Simulation summary

r²SCAN gives the SrAuIn2 (1 3 0) surface (Cmcm) a surface energy of 0.69 J/m2.

r²SCAN predicts that the (112) surface of MgRu5Ga6 (Immm) has a surface energy of 1.65 J/m2.

r²SCAN predicts that the MnFe4Ga (01-11) surface (P3m1) has a surface energy of 1.91 J/m2.

r²SCAN gives the ScPtCu2 (1 1 1) surface (P4/mmm) a surface energy of 1.19 J/m2.